Calculated properties

PBEsol gives the band of the Si-O stretch of OH bonded to In and Si (one mode per cell) at the reacting site after the step In-O-H* + HfCl4 → In-O-HfCl3* + HCl (earlier: InMe3 binds at O-H and loses Me as CH4, then H2O replaces the grafted group's Me with OH, releasing CH4 (twice)) on α-cristobalite SiO2(101) with 4.9 single silanols per nm² (1.6 nm² cell) (remark: such values missed their lab check in r2SCAN+rVV10; another conformer than in r2SCAN+rVV10; the product may have lower forms) a vibrational frequency in the harmonic approximation of 834 cm^-1.